First-principles data

Calculations on the (100) surface of TiSiO4 [Pmn21] (7.0 Å film) with DFT-PBEsol yield an average distance from each atom to its closest neighbor of 1.739 Å, a film thickness measured between the outermost atomic centers of 6.125 Å and a minimum distance between any two atoms of 1.636 Å.

With DFT-r2SCAN, we obtain for a neutral Cd interstitial in Cd3SSe2 [I-4m2] (30-atom cell, from the pure elements) an energy of formation of 2.43 eV.

With DFT-PBEsol, we obtain for a (1 0 0) slab of LiTiO2 [No. 141] (8.1 Å thick film) a work function Φ of 2.39 eV.

With DFT-PBE, we obtain for Ga4PN3 [No. 156] a mean atomic volume of 13.8 Å^3/atom.